Calculated properties

| compound | space group | system | method | remark | E_vac − EF [eV] |
|---|---|---|---|---|---|
| tetragonal Si₂C | #119 | (100) slab, 6.5 Å film | LDA | doubtful: the k-mesh, or the interpolation on it, may be too coarse | 4.7 |
| tetragonal palladium tin germanide Pd₇SnGe₂ | #139 | (100) slab, 6.0 Å film | HSE06 | - | 4.6 |
| BaAgSn | P4/nmm | (100) surface, 7.3 Å film | PBEsol+SOC | - | 2.9 |
| orthorhombic Hf-Rh-Co compound Hf₃RhCo₂ | #65 | (100) slab, 9.0 Å film | PBEsol | - | 4.0 |
| MoVC2 | - | (10-10) film, about 10 Å thick, with B for the outermost C | PBEsol | - | 4.9 |
| orthorhombic barium vanadium nitride BaVN₃ | #63 | (100) slab, 8.5 Å film | MS0 | doubtful: the cells may differ in a second way, such as a distortion that only some of them made, so their differences needn't come from the stated change | 3.6 |
| trigonal Pd-Cu-Al compound Pd₄Cu₃Al₂ | #164 | (101̄1) slab, 9.9 Å film | r2SCAN | - | 4.4 |
| orthorhombic manganese rhodium phosphide MnRhP | #62 | (010) slab, 3.6 Å film | r2SCAN | - | 4.5 |
| hexagonal Mg-Ni compound MgNi₃ | #194 | (0001) slab, 4.1 Å film | r2SCAN | - | 4.2 |
| trigonal magnesium copper sulfide MgCuS₂ | #156 | (112̄0) slab, 7.6 Å film | LDA | - | 5.8 |
| hexagonal Sr-Mg-Al compound SrMgAl₄ | #191 | (101̄0) slab, 16.1 Å film | r2SCAN | - | 4.1 |
| tetragonal Ir-Co compound Ir₄Co₅ | #139 | (100) slab, 7.7 Å film | r2SCAN+rVV10 | - | 4.7 |